Computed values

Crystal & Symmetry & Theory & Result \\
\hline
HfO2: polar orthorhombic HfO2 with 1 N, 1 Zr and 1 H added, and 1 Hf and 1 O removed, structure c59b61 & - & PBEsol & energy from the start 0.35 eV \\
orthorhombic KVO3·H2O & Pnma, #62 & r²SCAN & calculated band gap 3.41 eV \\
orthorhombic CdTaF7 & Imma, #74 & r²SCAN & hole self-trapping energy 1.45 eV; depth of the self-trapped hole's level 3.76 eV \\
rhombohedral K3TiF7 & R-3m, #166 & HSE & calculated band gap 4.94 eV \\